Computed values

MS1 gives Hf2TeSe3 (Cm) (remark: doubtful: it includes the strain energy of another functional's geometry) a HfSe2–HfTe2 mixing energy (P-3m1 endmembers as reference) of 4.408 meV per atom.